With PET-MAD-S 1.6 (machine-learned potential), we obtain for FrKNaAuTe2 (P3m1) a bulk elastic modulus of 22 GPa.
With DFT (PBEsol), we obtain for TiVIr6 (P-6m2) a bulk elastic modulus of 338 GPa.